Simulation summary

rubidium sodium beryllium fluoride (Rb₃NaBe₂F₈) in #164, Naᵢ[0] center, 28-atom supercell, referenced to the pure elements / PBEsol / formation energy 2.44 eV